Calculated properties

Formula & Space group & System & Method & Remark & Result & experimental value \\
\hline
NbSSe & R3m, No. 160 & 2D sheet, 3 layers thick & vdW-DF & doubtful & work function Φ 5.85 eV & - \\
Ga$_{4}$N$_{3}$As & P3m1, No. 156 & silicon dopant on an arsenic site (Si$_{As}$), on 1 of 4 sublattice sites & DFT-LDA & - & average DOS within approximately ±0.4 eV of the Fermi level 0.103 states/eV per atom & - \\
MnFe$_{3}$Co$_{2}$Ni$_{10}$ intermetallic & P4mm, No. 99 & middle pair & DFT (PBEsol) & - & shortest Co–Co distance 3.561 Å & - \\
Ni & Fm-3m & (311) surface, 9.4 Å film & DFT (PBE) & doubtful: it includes the strain energy of another functional's geometry & specific surface energy 2.27 J/m^2 & Ni (Fm-3m): mean surface energy 2.28 J/m² (crystal-vapor) \\